Calculated properties

Compound & Space group & Case & Theory & Remark & Result \\
\hline
Cl dopant at the O site of amorphous Ga-Zn-O with cation ratio Ga:Zn = 1:1 & - & O site originally coordinated by two Ga at 1.84 and 1.89 Å and one Zn at 1.91 Å & HISS & a learned potential made the glass; not checked against measurements; one site in one model; one of its charges may have a lower form; includes a lasting rearrangement of the glass & transition level below conduction band (+1/-1) 0.38 eV \\
gaseous TeMe(NiPr2) & - & name: (diisopropylamido)(methyl)tellurium & binary-encounter-Bethe (BEB) theory on Hartree-Fock orbitals with an ωB97M-V threshold & not checked against measurements & total electron-impact ionization cross section at 50 eV 25.0 Å²; total electron-impact ionization cross section at 70 eV 26.1 Å²; total electron-impact ionization cross section at 100 eV 25.1 Å²; total electron-impact ionization cross section at 200 eV 19.6 Å²; total electron-impact ionization cross section at 500 eV 11.3 Å²; total electron-impact ionization cross section at 1000 eV 6.81 Å² \\
V_Ge center in the near-interface region of SiO2-on-Si0.5Ge0.5(001) with Si0.5Ge0.5 strained in plane to Si & - & distance into Si0.5Ge0.5 from interface 1: 6.4 Å, first coordination shell of 2 Ge and 2 Si & HSE & one site in one model & net spin moment (charge state 0) 0.00 μB; shortest distance across the vacancy, Si-Ge (charge state 0) 2.79 Å \\
the reaction cyclo[CCHCHCHCH]* → CHCHCHCHC* on Si-terminated HfSi(210) (axes b < c < a) & - & - & r²SCAN+rVV10//rev-vdW-DF2 & not checked against measurements & reaction energy (each species adsorbed separately) 0.29 eV \\
Ir_3 on W(110)-(2×1)-O (0.5 ML, threefold hollow sites) & - & putative ground state, reactive adsorption included & r²SCAN+rVV10 & this method missed its lab check; may include a change of the surface itself; it reacts with the surface, and a lower structure may well be missing & binding energy per atom against isolated adatoms (positive if bound) 0.07 eV \\
gallium nitride & - & Zn–As defect pair (Zn_{Ga}–As_{N}), most stable geometry for each charge state & r²SCAN & not checked against measurements & relaxation volume (charge 0) 17.0 Å³; slope of the formation energy with tensile biaxial strain in the (001) plane (charge 0) -277 meV/%; slope of the formation energy with tensile strain under uniaxial stress along [100] (charge 0, minimum over orientations) -134 meV/%; slope of the formation energy with tensile strain under uniaxial stress along [100] (charge 0, maximum over orientations) -73 meV/% \\
an O vacancy with added H near the interface of amorphous SiO2 on amorphous InGaZnO4 & - & 3.1 Å into the amorphous InGaZnO4 from interface 2 & r²SCAN & one site in one model; the glass itself may hold the carrier; the passivant doesn't stay bonded at the defect; an unsure charge correction; its depth differs with its charge; the same calculation in HSE06 missed its lab check & transition level above valence band of amorphous InGaZnO4 (+3/+1) 1.39 eV \\
HfS2 & P-3m1 & 1T polytype, in shear on (0001) along [1-100], other stresses relaxed & r²SCAN+rVV10 & the indices depend on the axes' setting, which may be turned 180° about c from the usual one & lowest phonon frequency (over a small supercell's wavevectors without the translations, negative if imaginary, at 7% shear strain) 1.51 THz \\
junction of two B20 CoSi(001) electrodes across 7 atomic planes of N-terminated B1 TaN(111) & - & bottom/middle/top, surface cell ratio 5:12:5, ε_max = 2.7%, in-plane rotation of close-packed rows between adjacent crystals 7° (lower interface), 7° (upper interface) & r²SCAN & an idealized interface; a layer is distorted or partly rebuilt & interlayer spacing (between the lower CoSi and the TaN) 2.78 Å; shortest Si-Ta distance (between the lower CoSi and the TaN) 2.56 Å; shortest Co-N distance (between the lower CoSi and the TaN) 2.05 Å \\
gas-phase conversion of Ir(OH)2F4 to Ir(OH)3F3 via protonolysis by H2O with release of HF & - & - & ωB97X-D3(BJ) & - & activation entropy at 298 K and 1 bar (from separated reactants, quartet path) -132.3 J/(mol K); zero-point contribution to the activation enthalpy (from separated reactants, quartet path) 2.5 kJ/mol \\
amorphous indium gallium zinc oxide with an atomic ratio of In:Ga:Zn = 10:1:1 & - & O atom (bonded to 3 In; 3.56 Å from the defect) at an O vacancy with one H 3.6 Å away (charge -1; as H on metal; the missing O was bonded to 3 In and 1 Zn; the metals nearest to the vacant site are In at 1.7 Å, In at 2.0 Å, In at 2.3 Å, In at 3.5 Å and In at 3.9 Å) & r²SCAN & such values missed their lab check; a learned potential made the glass; it may ionize in a larger cell; metals trap two of the electrons, and in HSE06 such forms are almost never as stable as charge +1 & quadrupole coupling C_Q of ¹⁷O -5.07 MHz; field-gradient asymmetry η 0.78 \\
reaction TaCp(CO)2* → TaCp(CO)* + CO* on N-terminated ε-TaN(10-11) & - & - & harmonic transition-state theory on r²SCAN+rVV10//rev-vdW-DF2 & the same calculation in rev-vdW-DF2 missed its lab check on barriers; a pose with a barely broken bond is lower & log10 of the forward rate constant in s⁻¹ (200 °C) 12.0; log10 of the forward rate constant in s⁻¹ (300 °C) 12.1; log10 of the forward rate constant in s⁻¹ (400 °C) 12.2 \\
HZO & #7 & substitutional Sc on the Hf site, spin magnetic moments of 2 and 1 μB in charge states +1 and 0, respectively & r²SCAN & the same atoms are lower as another defect; one charge would lose its carrier to a band; such values missed their lab check & effective phonon energy (charge +1, along the +1/0 configuration coordinate) 26 meV; relaxation energy (charge 0, from the geometry of charge +1) 0.85 eV; Huang Rhys factor (charge 0, from the geometry of charge +1) 19; effective phonon energy (charge 0, along the +1/0 configuration coordinate) 36 meV; emission width at 0 K (electron capture at charge +1) 0.45 eV \\
amorphous indium gallium zinc oxide with an atomic ratio of In:Ga:Zn = 3:1:1 & - & metal with a share of the trapped electrons at an O vacancy holding one H (charge -1; with two electrons trapped on metals) & LAK on r²SCAN geometries & such values missed their lab check, which had only other elements; a learned potential made the glass; most sites may ionize in a larger cell; some sites include a lasting rearrangement of the glass; most sites are probably less stable than at charge +1 & size of the quadrupole coupling C_Q of ¹¹⁵In (mean over the 3 sites where it's bonded to 5 O) 143 MHz \\
Ge substituting for Cu at the coincidence interface of Al-terminated θ-CuAl2(001) with two sheets of graphene & - & one solute atom per 1.08 nm², matched at 3:20 surface cells, rotated by 15°, graphene strained by 3.5% and -0.4% & RPBE+D4 & the same calculation in r2SCAN missed its lab check; an idealized interface, with no sites tried inside the graphene; its dispersion energy is unsure; its electronic state is unsure & Rice-Wang change in the work of separation per solute atom (negative if embrittling) (solute on the CuAl2 fracture surface) 0.04 eV \\
vanadium trialuminide & #139 & D0₂₂, uniaxial tension along [001], other stresses relaxed & RPBE & - & true tensile stress (at 15% tensile strain) 23.9 GPa \\
Na-doped ZnTe (F-43m, 6.25% of Zn sites substituted, 1.1×10²¹ cm⁻³) & - & ordered doping with neutral centers, lattice parameters constrained to undoped r2SCAN+rVV10 values, excluding spin-orbit coupling & TASK on r²SCAN geometries & the same calculation in HSE06 missed its lab check & rise of the absorption edge (undoped host with as many holes in rigid bands) 0.452 eV; optical effective mass (undoped host with as many holes in rigid bands) 0.537 m_e; unscreened plasma energy (undoped host with as many holes in rigid bands) 1.69 eV \\
Al-doped antipolar orthorhombic Pbca ZrO2 with 12.5% Al on the cation sites and 3.12% charge-compensating O vacancies on the O sites & - & in-plane lattice fixed to the polar phase's (111) plane at -2% biaxial strain, most stable orientation of this phase, one Zr28Al4O62 special quasirandom structure & HSE06 on r²SCAN+rVV10 geometries & not checked against measurements & theoretical band gap (counting any defect levels) 5.16 eV \\
hafnium oxide & #29 & vacancy–Si defect pair (V_{O}–Si_{Hf}), charge -1, spin 1/2, on the O site with 3 Hf at a mean 2.10 Å, about C1 symmetry, nucleus: O with 3 Hf at 2.02 to 2.09 Å, 3.05 Å from the atom with the most spin & PBEsol on HSE06 geometries & the electron may be partly the host's own & isotropic ¹⁷O hyperfine coupling a -10.6 MHz; axial ¹⁷O hyperfine coupling b (A∥ = a + 2b) -1.26 MHz; net spin on the atom (in its Voronoi cell) 0.022 electrons \\
fluorinated hexagonal (wurtzite) ZnO(10-10) with a surface F density of 11.9 nm⁻² & - & surface O atom (bonded to 4 Zn; 1.5 Å below the adsorbate-free surface's top heavy atom) beside reacted SiHCl3 (split into Cl2HSi (on O) and Cl (on Zn)), adsorption density 0.75 nm⁻² & r²SCAN ΔSCF on r²SCAN+rVV10 geometries & its lab check passed, but had no case like this; the surface is metastable, as it has a lower form; other products may be lower & core-level O 1s binding energy (from the vacuum level of the adsorbate-free surface, calibrated to one measured line) 537.42 eV; core-level O 1s binding-energy shift (relative to the substrate's own line) 0.25 eV; initial-state part of the O 1s shift (relative to the substrate's own line) -0.06 eV; final-state (screening) part of the O 1s shift (relative to the substrate's own line) 0.31 eV \\
near-interfacial silicon vacancy in a SiO2/Si0.75Ge0.25 heterostructure ((110) orientation, Si0.75Ge0.25 strained in plane to match silicon) & - & distance into Si0.75Ge0.25 from interface 1: 8.7 Å, first coordination shell of 3 Ge and 1 Si & HSE & one site in one model; this method missed its lab check & isotropic Si-29 hyperfine coupling of the atom with the most spin (charge state +1) -294.0 MHz \\
Fe monomer on Pt(100) & - & - & r²SCAN+rVV10 & this method missed its lab check on barriers & hopping diffusion barrier in the easiest direction 1.295 eV; barrier for exchange with a surface atom 0.682 eV \\
anatase-phase TiO2 (space group I41/amd) with 1.56% of the O atoms replaced by F (9.1×10²⁰ cm⁻³) & - & regularly spaced neutral dopants, constrained to the pristine r2SCAN cell, no SO coupling & TASK on r²SCAN geometries & the same calculation in HSE06 missed its lab check & optical effective mass along c (undoped host with as many electrons in rigid bands) 6.26 m_e; optical effective mass perpendicular to c (undoped host with as many electrons in rigid bands) 0.638 m_e \\
single Mg adatom at a type-A step edge (square microfacet) of Ru(0001) & - & - & GGA-PBEsol & the same calculation in r2SCAN+rVV10 missed its lab check on barriers & hopping barrier on the upper terrace 0.064 eV; hopping barrier along the step's foot 0.287 eV; barrier for descending the step by a hop, from its upper edge 0.282 eV; Ehrlich-Schwoebel barrier by a hop (descent saddle less terrace saddle) 0.472 eV \\
scandium trialuminide & #221 & randomly distributed Nb_Sc substitutional defects, 23% of Sc sites, equivalent to 5.8 per 100 total lattice sites & r²SCAN on PBEsol geometries & - & density of states at the Fermi level 0.33 states/(eV atom) \\
B(CH3)3 + OH → B(CH2)(CH3)2 + H2O (abstraction, gas phase) & - & - & CCSD(T)//ωB97X-D3(BJ) & the same calculation in ωB97M-V missed its lab check on activation energies & activation enthalpy at 298 K (from separated reactants, doublet path) 5.1 kJ/mol \\
SiH2(NEt2)2 adsorbed on hydroxylated bixbyite In2O3(111), with 3.4 bridging OH per nm² & - & coverage 0.56 per nm², reacted: split into SiC8H21N2 (on O) and H (on O), 1 Si-H bond opened & rev-vdW-DF2//r²SCAN+rVV10 & not checked against measurements; electrons probably enter the slab's conduction band, so it's sensitive to the cell and method; other products may be lower & reactive adsorption energy from the gas (negative if exothermic) -2.54 eV \\
Cl-doped HfS2 (P3̅m1), 1.04% Cl_S, 3.1×10²⁰ cm⁻³ & - & non-SOC calculation, bulk layered phase, ordered array of charge-neutral dopants, undoped lattice constants from r2SCAN+rVV10 & r²SCAN on r²SCAN+rVV10 geometries & the same calculation in HSE06 missed its lab check & optical effective mass of the electrons 0.691 m_e; unscreened plasma energy 0.787 eV \\
Ti occupying an Al site at the coincidence-site-lattice Σ7 (321)[-111] symmetric tilt boundary in CsCl-type NiAl & - & one solute per 0.92 nm² of boundary area & RPBE & not checked against measurements & Rice-Wang change in the work of separation per solute atom (negative if embrittling) (solute at its most stable site on either fracture surface) 0.07 eV \\
OH adsorbed on diamond(111), with one H on each top C atom & - & coverage 1.14 per nm², reacted: OH2 (with H from the surface, unbound) & ωB97M-V//r²SCAN+rVV10 & not checked against measurements & reactive adsorption energy from the gas (negative if exothermic) -1.01 eV \\
amorphous Ga-Zn oxide (Ga:Zn = 1:5) & - & O atom (bonded to 1 Ga and 3 Zn; 3.21 Å from the defect) at interstitial H (charge -1; as H on metal; nearest metals Zn at 1.6 Å, Ga at 2.6 Å, Zn at 2.7 Å, Zn at 3.0 Å and Ga at 3.0 Å) & HSE06 on r²SCAN geometries & such values missed their lab check; a learned potential made the glass; usually not the lowest form at this charge; includes a lasting rearrangement of the glass & quadrupole coupling C_Q of ¹⁷O -1.63 MHz \\
cubic boron nitride & - & substitutional Cu on the B site, charge -1, spin 1/2, about Cs symmetry, nucleus: N with 3 B at 1.49 to 1.51 Å and 1 Cu at 1.81 Å, 1.81 Å from the atom with the most spin, mean of 2 alike & HSE & - & isotropic ¹⁴N hyperfine coupling a 6.16 MHz; axial ¹⁴N hyperfine coupling b (A∥ = a + 2b) 4.82 MHz; quadrupole coupling eQVzz/h of ¹⁴N -1.83 MHz; field-gradient asymmetry η 0.06; net spin on the atom (in its Voronoi cell) 0.072 electrons; net s spin on the atom (in its PAW sphere) 0.003 electrons \\